Crystal & Space group & Case & Theory & Theoretical VBM–CBM gap [eV] & lab value \\
\hline
SiGe & Pmm2 & +2.4% biaxial strain in the (001) plane & GW (G0W0 from PBEsol) & 0.52 & Si0.5Ge0.5 (alloy, amorphous): optical gap = 1.43 eV (film, hydrogenated a-Si,Ge:H, about 50 at.% Ge, magnetron sputtered, Tauc plot) \\